{"formula": "Ac2SmK3Te6", "sg": "C2/m", "xc": "hybrid DFT (HSE06)", "remark": "4f levels left out", "calculated electronic band gap [eV]": 2.3}
{"formula": "TiScSe3", "sg": "C2/m", "xc": "DFT (r2SCAN)", "calculated electronic band gap [eV]": 0.0}
{"formula": "K3Mn(CO3)(PO4)", "sg": "P21/m", "xc": "hybrid DFT (HSE06)", "calculated electronic band gap [eV]": 5.1}
{"formula": "IrGdBa3O6", "sg": "R-3c", "xc": "hybrid DFT (HSE06)", "calculated electronic band gap [eV]": 3.3}
{"formula": "Ag2SrBaO4", "sg": "I4/mmm", "xc": "hybrid DFT (HSE06)", "calculated electronic band gap [eV]": 0.0}
{"formula": "SrSnOTe", "sg": "Pnma", "xc": "hybrid DFT (HSE06)", "calculated electronic band gap [eV]": 1.6}
{"formula": "C11H15Cl6NO3", "sg": "P21", "xc": "hybrid DFT (HSE06)", "calculated electronic band gap [eV]": 5.3}
{"formula": "AgNiBa5", "sg": "C2/c", "xc": "DFT (r2SCAN)", "calculated electronic band gap [eV]": 0.0}